DFT results

Q: What does scalar-relativistic CCSD(T) give for a two-atom system of uncharged Be and Mn in free space (lowest electronic state found, relative to the separate atoms) (remark: not checked against measurements; less sure, as one determinant describes the pair poorly)?
A: The pair potential V(r) at r = 1.3 Å is 6.623 eV, the pair potential V(r) at r = 1.4 Å is 5.013 eV, the pair potential V(r) at r = 1.6 Å is 3.125 eV and the pair potential V(r) at r = 1.8 Å is 2.034 eV.

Task: estimate the scalar-relativistic MP2 result for a two-atom system of uncharged La and Bi in free space (lowest electronic state found, relative to the separate atoms) (remark: not checked against measurements).
Answer: pair potential V(r) at r = 1 Å 399.5 eV and pair potential V(r) at r = 1.1 Å 263.2 eV

Task: estimate the scalar-relativistic CCSD(T) result for an isolated pair of neutral Rb and Cs atoms (lowest electronic state found, relative to the separate atoms) (remark: not checked against measurements).
Answer: pair potential V(r) at r = 2.6 Å 1.974 eV, pair potential V(r) at r = 2.8 Å 1.059 eV, pair potential V(r) at r = 3 Å 0.525 eV, pair potential V(r) at r = 3.25 Å 0.126 eV, pair potential V(r) at r = 3.5 Å -0.123 eV and pair potential V(r) at r = 3.75 Å -0.254 eV

Task: estimate the scalar-relativistic CCSD(T) result for an isolated pair of neutral He and Co atoms (lowest electronic state found, relative to the separate atoms) (remark: not checked against measurements).
Answer: pair potential V(r) at r = 2.2 Å 0.448 eV, pair potential V(r) at r = 2.4 Å 0.283 eV, pair potential V(r) at r = 2.6 Å 0.173 eV and pair potential V(r) at r = 2.8 Å 0.102 eV

Q: What does scalar-relativistic r²SCAN give for an isolated pair of neutral Cr and Bi atoms (lowest electronic state found, relative to the separate atoms) (remark: not checked against measurements; lacks spin-orbit coupling, which matters here)?
A: The pair potential V(r) at r = 1.8 Å is 6.604 eV, the pair potential V(r) at r = 2 Å is 1.713 eV, the pair potential V(r) at r = 2.2 Å is -0.423 eV and the pair potential V(r) at r = 2.4 Å is -1.255 eV.

Q: What does scalar-relativistic CCSD(T) give for a two-atom system of uncharged Na and Pb in free space (lowest electronic state found, relative to the separate atoms) (remark: not checked against measurements)?
A: The pair potential V(r) at r = 0.8 Å is 289.3 eV.

Task: estimate the scalar-relativistic MP2 result for a two-atom system of uncharged Cu and Ag in free space (lowest electronic state found, relative to the separate atoms) (remark: not checked against measurements).
Answer: pair potential V(r) at r = 1.5 Å 13.29 eV, pair potential V(r) at r = 1.6 Å 7.475 eV, pair potential V(r) at r = 1.8 Å 1.376 eV, pair potential V(r) at r = 2 Å -1.011 eV and pair potential V(r) at r = 2.2 Å -1.794 eV

Q: What does scalar-relativistic LDA give for a two-atom system of uncharged Ru and Au in free space (lowest electronic state found, relative to the separate atoms) (remark: not checked against measurements)?
A: The pair potential V(r) at r = 0.4 Å is 7836.3 eV, the pair potential V(r) at r = 0.45 Å is 5444.0 eV, the pair potential V(r) at r = 0.5 Å is 3876.9 eV, the pair potential V(r) at r = 0.6 Å is 2119.0 eV, the pair potential V(r) at r = 0.7 Å is 1221.2 eV and the pair potential V(r) at r = 0.8 Å is 713.3 eV.

Task: estimate the scalar-relativistic ωB97M-V result for a two-atom system of uncharged Ag and Bi in free space (lowest electronic state found, relative to the separate atoms) (remark: not checked against measurements; lacks spin-orbit coupling, which matters here).
Answer: pair potential V(r) at r = 2 Å 2.845 eV, pair potential V(r) at r = 2.2 Å -0.003 eV and pair potential V(r) at r = 2.4 Å -1.155 eV

Task: estimate the scalar-relativistic Hartree-Fock result for an isolated pair of neutral K and Bi atoms (lowest electronic state found, relative to the separate atoms) (remark: not checked against measurements; lacks spin-orbit coupling, which matters here).
Answer: pair potential V(r) at r = 3 Å 0.157 eV

Q: What does scalar-relativistic Hartree-Fock give for a two-atom system of uncharged Rh and Re in free space (lowest electronic state found, relative to the separate atoms) (remark: not checked against measurements; lacks spin-orbit coupling, which matters here)?
A: The pair potential V(r) at r = 1.8 Å is 7.000 eV, the pair potential V(r) at r = 2 Å is 3.466 eV and the pair potential V(r) at r = 2.2 Å is 1.669 eV.

Q: What does scalar-relativistic LDA give for an isolated pair of neutral Be and Hf atoms (lowest electronic state found, relative to the separate atoms) (remark: not checked against measurements; lacks spin-orbit coupling, which matters here)?
A: The pair potential V(r) at r = 0.7 Å is 153.0 eV, the pair potential V(r) at r = 0.8 Å is 92.95 eV, the pair potential V(r) at r = 0.9 Å is 56.61 eV, the pair potential V(r) at r = 1 Å is 34.48 eV, the pair potential V(r) at r = 1.1 Å is 21.11 eV and the pair potential V(r) at r = 1.2 Å is 13.08 eV.